Calculated properties

r2SCAN gives a Mn interstitial in monoclinic zirconium dioxide a Mn–O nearest-neighbour bond length for charge +4 of 1.83 Å, a Mn–O nearest-neighbour bond length for charge +3 of 1.85 Å, a Mn–O nearest-neighbour bond length for charge -1 of 1.91 Å and a Mn–O nearest-neighbour bond length for charge -2 of 1.94 Å.
r2SCAN predicts that a Mn interstitial in periclase (magnesium oxide) has a Mn–O nearest-neighbour bond length for charge +3 of 1.86 Å, a Mn–O nearest-neighbour bond length for charge +1 of 1.84 Å and a Mn–O nearest-neighbour bond length for charge 0 of 1.84 Å.
DD-RSH-CAM predicts that a Mn substitutional on Si in disilicon dinitride oxide (space group Cmc2₁) (remark: this charge state isn't settled) has a Mn–O nearest-neighbour bond length for charge -1 of 1.80 Å, a distance of the Mn atom from the lattice site, charge -1 of 0.21 Å, a Mn–O nearest-neighbour bond length for charge -2 of 1.92 Å, a distance of the Mn atom from the lattice site, charge -2 of 0.20 Å, a Mn–N nearest-neighbour bond length for charge -4 of 2.07 Å and a distance of the Mn atom from the lattice site, charge -4 of 0.53 Å.
DD-RSH-CAM gives a Mn substitutional on Ti in rutile titanium dioxide (remark: this charge state isn't settled) a Mn–O nearest-neighbour bond length for charge -1 of 1.95 Å, a distance of the Mn atom from the lattice site, charge -1 of 0.00 Å, a Mn–O nearest-neighbour bond length for charge -2 of 2.10 Å, a distance of the Mn atom from the lattice site, charge -2 of 0.00 Å, a Mn–O nearest-neighbour bond length for charge -3 of 2.12 Å and a distance of the Mn atom from the lattice site, charge -3 of 0.00 Å.